Calculated properties

crystal & symmetry & system & functional & result \\
\hline
Al & Fm-3m & Ti-S pair (Ti on Al's site and S off-centre on a vacant Al site), 108-site supercell, 4.44 Å apart, on lattice sites 4.88 Å apart, sharing 2 host neighbours, S beside 5 Al & DFT-r2SCAN & d$_{min}$(S-Al) 2.32 Å; distance of the sulfur atom from its nominal lattice position 0.69 Å \\
S_Sc substitution at the Σ5 (210)[001] STGB in Cu3Au-type Al$_{3}$Sc & - & 0.89 solute atoms per nm² & DFT-r2SCAN & closest S-Al approach 2.53 Å; closest S-Sc approach 2.76 Å; grain boundary expansion relative to the clean boundary, measured along the boundary normal 0.03 Å \\